Calculated properties

formula; symmetry; case; functional; remark; result
an extra Zn atom in amorphous Al2SiO5; -; charge +2, Fermi level at mid-gap, mean over cells' lowest sites; r2SCAN+rVV10 on r2SCAN geometries; "not checked against measurements; a learned potential made the glass"; "solution energy (against bulk Zn) 0.54 eV; solution energy (against a free Zn atom) -1.14 eV"
HfN; Fm-3m; Co atom occupying a N lattice site (Co_{N}); DFT (r2SCAN); not checked against measurements; solution energy (against bulk Co and N2) 5.25 eV
surplus Na atom in BPSG with three B and two P atoms per 14 Si atoms; -; charge +1, Fermi level at mid-gap, mean over cells' lowest sites; DD-PBE0 on r2SCAN geometries; "not checked against measurements; the glass is a bond-switching model"; solution energy (against a free Na atom) -4.00 eV
amorphous-phase AlN; -; one H2 molecule, at one cell's lowest site, centred 2.36 Å from the nearest atom of the undisturbed glass, closest contact H to N 2.20 Å; PBE0-D3(BJ) on r2SCAN+rVV10 geometries; "not checked against measurements; a learned potential made the glass; for the intact gas, which may also react with the glass"; solution energy (from the free gas, negative if bound) 0.44 eV
Mo; Im-3m; Si on a lattice site (Si_{Mo}); RPBE on r2SCAN geometries; not checked against measurements; solution energy (against bulk Si) -0.48 eV
an extra Au atom in amorphous WN; -; relaxed from the largest voids, mean over sites; PBEsol on r2SCAN geometries; "not checked against measurements; a learned potential made the glass; the glass settled further at some sites"; solution energy (against bulk Au) 0.88 eV
Ni3Si; Pm-3m; F trapped at a vacancy of Si, F next to 12 Ni, including the vacancy's formation, F taken from HF with release of H2, removed Si referred to the pure element; PBEsol on rescaled r2SCAN geometries; not checked against measurements; solution energy (without zero-point energy) 5.92 eV
W2C; P-31m; Co atom occupying a C lattice site (Co_{C}), the lowest of the inequivalent sites; RPBE on r2SCAN geometries; not checked against measurements; solution energy (against bulk Co and diamond) 3.34 eV
a-SiO_x with x = 1.75 (simulation cell: Si40O70); -; one H2 molecule, at one cell's lowest site, centred 3.08 Å from the nearest atom of the undisturbed glass, closest contact H to O 2.72 Å; rev-vdW-DF2 on r2SCAN+rVV10 geometries; "not checked against measurements; the glass is a bond-switching model"; solution energy (from the free gas, negative if bound) -0.14 eV
interstitially incorporated Cu in amorphous GeSe2; -; charge +1, Fermi level at mid-gap, mean over cells' lowest sites; HSE06 on r2SCAN geometries; "not checked against measurements; a learned potential made the glass; the guest binds to a flaw of the glass in some cells; the glass settled further in some cells"; solution energy (against a free Cu atom) -3.18 eV
Ti; P63/mmc; F interstitial (F_{i}), most stable site, F next to 6 Ti, F taken from F2 gas; PBEsol on rescaled r2SCAN geometries; not checked against measurements; "solution energy (without zero-point energy) -3.55 eV; solution energy (with zero-point energy from r2SCAN) -3.52 eV"
amorphous sp²-BN; -; one He atom, at one cell's lowest site, centred 3.14 Å from the nearest atom of the undisturbed glass, closest contact He to B 3.14 Å; r2SCAN+rVV10; "not checked against measurements; the glass is a bond-switching model"; "solution energy (from the free gas, negative if bound) -0.05 eV; zero-point correction to the solution energy 0.02 eV"
interstitially incorporated Al in amorphous Si2N2O; -; charge 0, mean over cells' lowest sites; DD-PBE0 on r2SCAN geometries; "not checked against measurements; a learned potential made the glass; charge or spin leaves the guest in some cells; the guest binds to a flaw of the glass in some cells; the glass settled further in some cells"; solution energy (against a free Al atom) -3.10 eV
a-SiN:H ([H] = 20 at.%, cell composition Si44N62H26); -; one Ne atom, at one cell's lowest site, centred 2.12 Å from the nearest atom of the undisturbed glass, closest contact Ne to H 2.16 Å; PBE0-D3(BJ) on r2SCAN+rVV10 geometries; "not checked against measurements; the glass is a bond-switching model"; solution energy (from the free gas, negative if bound) 0.08 eV
a-SiO2 with a low mass density; -; one NH3 molecule, at one cell's lowest site, centred 2.4 Å from the nearest atom of the undisturbed glass, closest contact N to Si 2.03 Å; r2SCAN+rVV10; "not checked against measurements; the glass is a bond-switching model"; "solution energy (from the free gas, negative if bound) -0.72 eV; zero-point correction to the solution energy 0.16 eV"
Ni; Fm-3m; Cl interstitial (Cl_{i}), ferromagnetic, most stable site, Cl next to 6 Ni, Cl taken from Cl2 gas; r2SCAN on rescaled RPBE geometries; "not checked against measurements; this functional tends to overestimate metals' moments"; "solution energy (without zero-point energy) 5.06 eV; solution energy (with zero-point energy from RPBE) 5.10 eV"
interstitially incorporated Bi in amorphous SiO2; -; charge 0, mean over cells' lowest sites; PBEsol on r2SCAN geometries; "not checked against measurements; a learned potential made the glass"; "solution energy (against bulk Bi) 2.99 eV; solution energy (against a free Bi atom) 0.09 eV"
Ir; Fm-3m; F interstitial (F_{i}), most stable site, F next to 4 Ir, F taken from F2 gas; DFT (r2SCAN); not checked against measurements; "solution energy (without zero-point energy) 4.06 eV; solution energy (with zero-point energy) 4.12 eV"
interstitially incorporated Al in amorphous La2O3; -; charge +3, Fermi level at mid-gap, mean over cells' lowest sites; DFT (r2SCAN); "not checked against measurements; a learned potential made the glass; the glass settled further in some cells"; "solution energy (against bulk Al) -5.31 eV; solution energy (against a free Al atom) -8.89 eV"
amorphous Al2O3; -; one N2 molecule, at one cell's lowest site, centred 1.64 Å from the nearest atom of the undisturbed glass, closest contact N to Al 2.45 Å; rev-vdW-DF2 on r2SCAN+rVV10 geometries; "not checked against measurements; a learned potential made the glass; bonds of the glass change; for the intact gas, which may also react with the glass"; solution energy (from the free gas, negative if bound) 1.01 eV
interstitially incorporated Ru in amorphous Zr2Al2O7; -; charge +4, Fermi level at mid-gap, mean over cells' lowest sites; DD-PBE0 on r2SCAN geometries; "not checked against measurements; a learned potential made the glass"; solution energy (against a free Ru atom) -2.35 eV
WSi2; I4/mmm; Ni atom occupying a Si lattice site (Ni_{Si}); DFT (r2SCAN); "not checked against measurements; may not be converged with the cell's size"; solution energy (against bulk Ni and bulk Si) 1.20 eV
interstitially incorporated Ir in amorphous WSi2; -; relaxed from the largest voids, mean over sites; RPBE on r2SCAN geometries; "not checked against measurements; a learned potential made the glass"; solution energy (against bulk Ir) -1.37 eV
Al3Ni2; P-3m1; O at a vacancy trap on the Ni sublattice, O next to 4 Al, including the vacancy's formation, O taken from O2 gas, removed Ni referred to the pure element; PBEsol on rescaled r2SCAN geometries; not checked against measurements; "solution energy (without zero-point energy) -1.44 eV; solution energy (with zero-point energy from r2SCAN) -1.42 eV"
Ru; P63/mmc; bound vacancy–phosphorus pair, P next to 12 Ru, including the vacancy's formation, P taken from PH3 with release of H2; RPBE on rescaled r2SCAN geometries; not checked against measurements; "solution energy (without zero-point energy) 0.50 eV; solution energy (with zero-point energy from r2SCAN) 0.30 eV"
amorphous SiOₓ (x = 1.5) containing one interstitial Sn atom; -; charge +2, Fermi level at mid-gap, mean over cells' lowest sites; HSE06 on r2SCAN geometries; "not checked against measurements; the glass is a bond-switching model"; solution energy (against a free Sn atom) 1.22 eV
TiB2; P6/mmm; Ru atom occupying a Ti lattice site (Ru_{Ti}); DFT (r2SCAN); "not checked against measurements; may not be converged with the cell's size"; solution energy (against bulk Ru and bulk Ti) 4.09 eV
TiSi; Pnma; C at a vacancy trap on the Si sublattice, C next to 7 Ti and 2 Si, including the vacancy's formation, C taken from diamond, removed Si referred to the pure element; RPBE on rescaled r2SCAN geometries; not checked against measurements; solution energy (without zero-point energy) 1.99 eV
Ti5Si3; P63/mcm; Zn atom occupying a Si lattice site (Zn_{Si}), rich limits set by the pure elements or spontaneous vacancies, ignoring other compounds; optB86b-vdW on r2SCAN geometries; not checked against measurements; "solution energy (Ti-rich, Zn from bulk Zn) -0.24 eV; solution energy (Si-rich, Zn from bulk Zn) 1.82 eV"
TaC; Fm-3m; F interstitial (F_{i}), most stable site, F takes a site of C and pushes that atom out, F next to 6 Ta and 4 C, host C displaced off the lattice sites, F taken from F2 gas; RPBE on rescaled r2SCAN geometries; not checked against measurements; "solution energy (without zero-point energy) 3.06 eV; solution energy (with zero-point energy from r2SCAN) 3.09 eV"
Al3Sc; Pm-3m; sodium substitutional on scandium; optB86b-vdW on r2SCAN geometries; not checked against measurements; solution energy (against bulk Na and bulk Sc) 2.48 eV
AlNi; Pm-3m; Ru atom occupying an Al lattice site (Ru_{Al}); optB86b-vdW on r2SCAN geometries; not checked against measurements; solution energy (against bulk Ru and bulk Al) 2.09 eV